DFT results

OFR2 predicts that a neutral niobium antisite on the molybdenum site (Nb<sub>Mo</sub>) in Nb<sub>2</sub>VMo [Fm-3m] (32-atom cell, from the pure elements) (remark: doubtful: it includes the strain energy of another functional's geometry) has an energy of formation of 0.34 eV.

r2SCAN gives RhNi<sub>5</sub>Cu<sub>6</sub> [P2/m] a lattice parameter along the a axis of 4.378 angstrom, a unit-cell parameter b of 5.021 angstrom and a unit-cell edge length c of 6.160 angstrom.

HSE06 predicts that a neutral yttrium antisite on the indium site (Y<sub>In</sub>) (site 1 of 2) in KYIn<sub>2</sub>Br<sub>6</sub> [R3] (30-atom cell) has a theoretical maximum gap around the Fermi energy of 2.091 eV, a theoretical HOMO-LUMO gap of 0.061 eV, a net spin magnetisation per cell of 2 μ_B and a highest spin moment of any atom of 0.458 μ_B.

BEEF-vdW predicts that Ti3Se4STe [Cm] has a near-Fermi-level density of states (DOS, window half-width ≈ 0.4 eV) of 0.426 states/eV per atom and a ΔE<sub>mix</sub> vs. P31m Ti<sub>3</sub>S<sub>5</sub>Te and P31m Ti<sub>3</sub>Se<sub>5</sub>Te of -3.187 meV per atom.